Calculated properties

One CH4 molecule in amorphous As2Se3 (at one cell's lowest site, centred 2.72 Å from the nearest atom of the undisturbed glass, closest contact H to Se 3.02 Å, at rest) was studied in r2SCAN+rVV10 (remark: a learned potential made the glass), where its 13th highest guest harmonic frequency in the frozen-host approximation equals 110 cm-1, its 14th highest guest harmonic frequency in the frozen-host approximation equals 90 cm-1 and its 15th highest guest harmonic frequency in the frozen-host approximation equals 70 cm-1.

RuCl₄* dissociation to RuCl₃* + Cl* on the (100) face of Al-terminated RuAl carrying 2.8 CH₃CH(CH₂)CH₃ per nm² (1.07 nm² cell) was studied in RPBE//rev-vdW-DF2, where its apparent activation energy relative to the gas-phase reactant equals -2.86 eV and its difference in gas-referenced transition-state energy between the covered and clean surfaces (covered − clean) equals 2.17 eV.

Within r²SCAN, the As(Ga) defect in zinc blende GaP in No. 216 (charge +2, atom: Ga with 4 P at 2.34 to 2.42 Å, 3.9 Å from the defect) (remark: metastable, as the same atoms form a lower defect) is found to have a ground-state q_Bader(Ga) of 0.80 e and a change in Ga Bader charge relative to the perfect crystal of 0.00 e.

Within r2SCAN on r2SCAN+rVV10 geometries, a surface O atom (bonded to H and 3 Y; 0.5 Å below the adsorbate-free surface's top heavy atom) beside reacted HCOOH (split into CHO2 (on Y) and H (on O)) on fluorinated bixbyite Y₂O₃(111) surface (3.1 bridging F/nm²) (coverage 0.52 per nm²) (remark: other products may be lower) is found to have a Bader atomic charge q(O) in the electronic ground state of -1.41 e and an atoms-in-molecules (AIM) charge on O with the core vacancy present and its charge counted of -1.01 e.